Calculated properties

At the r2SCAN+rVV10 level, LiGeBr$_3$ [R3c, no. 161] shows a D$_{calc}$ of 3.84 g cm⁻³, a formation energy ΔE$_{cp}$ relative to the most competing phases of 17 meV per atom and a cohesive energy per atom of 3.04 eV atom⁻¹.
According to r2SCAN+rVV10, Li$_2$RhH$_3$ [I4/mmm, no. 139] has a D$_{calc}$ of 4.33 g cm⁻³, a cohesive energy per atom of 3.06 eV atom⁻¹ and a DOS(E$_F$) of 0.122 per eV per atom.
According to r²SCAN, Rh2SbTe2 [P63/mmc] has a D$_{calc}$ of 8.57 g cm⁻³, a formation energy ΔE$_{cp}$ relative to the most competing phases of 40 meV per atom, a cohesive energy per atom of 4.05 eV atom⁻¹ and a DOS(E$_F$) of 0.40 per eV per atom.
According to r2SCAN+rVV10, KBF$_4$ [I$\bar{4}$2m, no. 121] has a D$_{calc}$ of 2.35 g cm⁻³, a formation energy ΔE$_{cp}$ relative to the most competing phases of 32 meV per atom and a cohesive energy per atom of 5.05 eV atom⁻¹. As measured, KBF4 (orthorhombic, Pnma) has a density of 2.498 g/cm³.
At the r²SCAN level, LiZrCu$_4$ [F$\bar{4}$3m, no. 216] shows a D$_{calc}$ of 7.08 g cm⁻³, a formation energy ΔE$_{cp}$ relative to the most competing phases of 36 meV per atom, a cohesive energy per atom of 3.91 eV atom⁻¹ and a DOS(E$_F$) of 0.60 per eV per atom.
At the r²SCAN level, rhombohedral K$_2$Sn$_2$O$_3$ shows a D$_{calc}$ of 4.06 g cm⁻³ and a cohesive energy per atom of 3.98 eV atom⁻¹. In experiments on K2Sn2O3 (R-3m), the density is 3.98 g/cm³ (rhombohedral).
At the rev-vdW-DF2 level, 2H-WSeS shows a D$_{calc}$ of 8.49 g cm⁻³ and a formation energy ΔE$_{cp}$ relative to the most competing phases of 6 meV per atom.
According to r²SCAN, LiNi4Sn5 [P-6m2] has a D$_{calc}$ of 7.76 g cm⁻³, a formation energy ΔE$_{cp}$ relative to the most competing phases of 20 meV per atom, a cohesive energy per atom of 3.86 eV atom⁻¹ and a DOS(E$_F$) of 0.38 per eV per atom.